Simulation summary

When Y_{Al}–Ge_{Al} in wurtzite aluminum nitride [P6_3mc] (charge 0, spin 1/2, about C1 symmetry, nucleus: Y with 5 N at 2.16 to 2.93 Å, part of the defect, 2.92 Å from the atom with the most spin) is calculated with DFT-HSE06 (remark: this charge is never the stable one; the isotropic part lacks core polarization), the ⁸⁹Y isotropic hyperfine coupling constant is -18.1 MHz and the A_dip(⁸⁹Y) (A∥ = A_iso + 2A_dip) is -6.55 MHz.
When a free-standing (001) slab, 1.14 nm thick, of tantalum phosphide (TaP) [I4_1md] (non-symmetric slab, 8 layers of atoms, tantalum-terminated upper face decorated with ordered oxygen adatoms (9 nm⁻²), at 300 K, current parallel to the more resistive <100> axis in the film plane) is calculated with PBEsol on rescaled r2SCAN geometries (remark: not checked against measurements), the ballistic conductance per unit width at E − EF = -0.2 eV is 6.26 G₀/nm, the ballistic conductance per unit width at E − EF = -0.1 eV is 5.41 G₀/nm, the ballistic conductance per unit width at E − EF = +0.1 eV is 3.81 G₀/nm and the ballistic conductance per unit width at E − EF = +0.2 eV is 3.51 G₀/nm.
When an O atom (neighbours Ga at 1.85 Å (which has 4 O), Ga at 1.88 Å (4 O), Ga at 1.97 Å (5 O); 2.89 Å from the defect) at interstitial H (charge -1; as H on metal; nearest metals Ga at 1.7 Å, In at 1.9 Å, Ga at 3.0 Å, Ga at 3.3 Å and In at 3.3 Å) in amorphous In-Ga oxide (In:Ga = 1:2) is calculated with HSE06 on r2SCAN geometries (remark: such values missed their lab check; a learned potential made the glass; usually not the lowest form at this charge), the ¹⁷O quadrupolar coupling constant C_Q is 5.77 MHz and the quadrupolar asymmetry is 0.59.
When a 3-atom Mo cluster on bare β-Si3N4(0001) (lowest form found, unreacted with the surface) is calculated with r2SCAN+rVV10 (remark: this method missed its lab check; the intact adatom is only metastable; the surface is metastable, as it has a lower form), the per-atom dissociation energy of the supported cluster into isolated adatoms is 0.04 eV.
We ran ωB97M-V/SMD//B3LYP-D4 on the fourth transition state in the aqueous cleavage of the Ge-O bond of Ge(GeH3)(OH)2-OGeH3 (a cluster model of germanium's native oxide) by HF (3 further explicit waters, etchant at 1 mol/L, associative path; at this point: Ge-O breaks) and found that its Wiberg bond order (WBO) of the germanium–oxygen bond to the leaving group is 0.12, its central Ge atomic charge (IAO) is 1.38 e and its intrinsic atomic orbital (IAO) charge of the departing oxygen is -0.82 e.
We ran HSE06-D3(BJ)//r2SCAN+rVV10 on the etch step (*C)3Si• + IF5(g) → (*C)3SiF + IF4(g) (the dangling bond taking F from IF5) on 4H-SiC(0001) with a single hydrogen atom chemisorbed on each first-layer Si atom (lateral cell size: 0.98 nm²) (remark: on the hexagonally stacked one of this polytype's two terraces) and found that its calculated thin-slab bandgap (before the etch step, surface states included) is 2.21 eV, its slab HOMO energy vs. vacuum before the reaction step is -5.63 eV, its energy of the lowest unoccupied state of the initial slab, referenced to vacuum is -3.42 eV, its calculated band gap Eg of the thin slab after reaction (surface states included, any gas-phase product removed) is 3.42 eV, its highest occupied energy level of the slab relative to vacuum after the reaction step and removal of any gaseous product is -6.71 eV and its E_LUMO − E_vac of the slab (after the step, any gaseous product desorbed) is -3.29 eV.
When KTaO3 (perovskite, 8 f.u. cell, 2 Nb in place of Ta) (unstressed P4mm structure, one quasi-random configuration, a ≤ b ≤ c in pseudocubic notation) is calculated with DFT (LDA) (remark: the same calculation in PBEsol on the r2SCAN+rVV10 structure missed its lab check), the ion-clamped dielectric constant in the a direction is 5.67, the ε∞ along b is 5.67 and the cc component of the high-frequency dielectric tensor ε∞ is 5.58.
We ran B2GP-PLYP-D3(BJ)//ωB97X-D3(BJ) on the gas-phase ion-pair formation e⁻ + Ti(NHMe)(NMe2)3 → Ti(NMe2)3⁺ + NHMe⁻ + e⁻ (remark: not checked against measurements) and found that its reaction threshold energy from thermochemistry at 0 K is 8.73 eV.
We ran rev-vdW-DF2 on substitutional defect As_Ga in an unsupported GaS sheet one monolayer thick (remark: such values missed their lab check) and found that its double donor level (+/2+) above Ev is -0.20 eV, its double donor level (+/2+) below Ec is 2.62 eV, its CTL (+2/+1) w.r.t. vacuum is -6.64 eV, its donor level (0/+) above Ev is 0.39 eV, its donor level (0/+) below Ec is 2.04 eV and its CTL (+1/0) w.r.t. vacuum is -6.06 eV.
When CH3CH2I* dissociation to CH3CHI* and H* on the Rh(111) surface with 1.9 preadsorbed EtCp ligands per nm² (periodic surface cell of 1.57 square nanometres) is calculated with r2SCAN+rVV10//rev-vdW-DF2 (remark: not checked against measurements; the slab's lower magnetic state isn't used), the ΔEr (each adsorbed species calculated separately) is 0.22 eV.
When cleavage along a (100) plane doped with Ge at Cu sites in copper (Cu) [Fm-3m] (germanium sheet concentration 3.92/nm², equivalent to 1 in every 4 primitive planar cells, neutral supercell, split at an interlayer distance of 1.79 Å) is calculated with r2SCAN+rVV10 on r2SCAN geometries (remark: the same calculation in r2SCAN missed its lab check), the E_seg per Ge atom (bulk → relaxed cleavage surface, negative values weaken cohesion) is -0.81 eV and the relative change in relaxed cleavage energy compared with the pristine crystal is -12.4 %.
When the reaction Ir(C2H4)2(Cp)* → Ir(cyclo[CCHCHCHCH])(C2H4)2* + H* on Ir(100) is calculated with optB88-vdW//rev-vdW-DF2 (remark: the same calculation in rev-vdW-DF2 missed its lab check), the forward activation barrier from the adsorbed reactant is 0.69 eV and the apparent activation energy relative to the gas-phase reactant is -0.85 eV.